Simulation summary

Formula	Symmetry	Case	Theory	Remark	Result
chalcopyrite InAgTe$_{2}$	-	+1.5% uniaxial strain along [110]	hybrid DFT (HSE06)	-	lowest optical phonon at the zone centre (negative if imaginary) 32.18 cm⁻¹
HfCu$_{2}$As$_{2}$	P$\bar{3}$m1, trigonal	-	DFT-PBEsol	without LO-TO splitting	highest zone-center phonon frequency 239 cm⁻¹
Cu$_{4}$WHf	F$\bar{4}$3m, cubic	-	hybrid DFT (HSE06)	doubtful; without LO-TO splitting	highest zone-center phonon frequency 313 cm⁻¹
MgCu2SiSe4	I-42m	-	DFT-PBEsol	-	mean electron effective mass 0.11 electron masses